Task: estimate the r2SCAN result for a pair of substitutional W and P atoms on the Cu sublattice of copper (Cu) in No. 225 (separated by 3.62 Å, their lattice sites by 3.57 Å, 4 host atoms adjacent to both, 108-site supercell).
Answer: change in the relaxation volume on pairing 0.4 Å³, largest displacement of a host atom 0.05 Å, Bader charge of W 0.54 e, shortest W-Cu distance 2.55 Å, displacement of W off the lattice site 0.03 Å and Bader charge of P -0.53 e